First-principles data

Calculations on Cr2Ru in #164 with GGA-PBEsol (remark: doubtful) yield an average DOS within approximately ±0.2 eV of the Fermi level of 1.265 states/eV per atom, a degree of spin polarisation around EF of 31.09 %, a G_Hill of 91.09 GPa, a modulus of elasticity (Hill average) of 242.4 GPa, a C11 of 348.7 GPa and a C12 of 192.9 GPa.
Calculations on Cd2CsNaSb2 in #164 (uniaxial [1-100] strain of +1.5%) with GGA-PBEsol yield an average DOS within approximately ±0.2 eV of the Fermi level of 0.077 states/eV per atom, a total energy per atom referenced to zero strain of 0.982 meV per atom and a σ (uniaxial, tension positive) of 0.717 GPa.
Calculations on BiGeTa in #129 with r2SCAN meta-GGA yield an average DOS within approximately ±0.2 eV of the Fermi level of 0.327 states/eV per atom.
Calculations on Sr4CaHg in P4/mmm with HSE06 hybrid DFT yield an average DOS within approximately ±0.2 eV of the Fermi level of 0.939 states/eV per atom, a G_Hill of 8.04 GPa, a modulus of elasticity (Hill average) of 20.57 GPa, a C11 of 28.74 GPa, a C12 of 6.88 GPa and a C13 of 11.93 GPa.
With WC, we obtain for Ga2SSe2 in Immm an average DOS within approximately ±0.2 eV of the Fermi level of 0.386 states/eV per atom.
Calculations on Br6TiY in #225 with revTPSS yield an average DOS within approximately ±0.2 eV of the Fermi level of 0.729 states/eV per atom, a degree of spin polarisation around EF of 100 % and a maximum spin magnetic moment on a single atom of 0.878 μB.
With r2SCAN meta-GGA, we obtain for Ni6SnSr2 in #12 (uniaxial [100] strain of -1%) an average DOS within approximately ±0.2 eV of the Fermi level of 0.836 states/eV per atom, a total energy per atom referenced to zero strain of 0.148 meV per atom and a σ (uniaxial, tension positive) of -0.495 GPa.
Calculations on C2FeY2 in #12 ((001)-plane biaxial strain: +3%, cell clamped out of plane) with r2SCAN meta-GGA (remark: doubtful: the cells may be in different spin or electronic states, so their differences needn't come from the stated change) yield an average DOS within approximately ±0.2 eV of the Fermi level of 0.542 states/eV per atom, a degree of spin polarisation around EF of 3.02 % and a maximum spin magnetic moment on a single atom of 1.441 μB.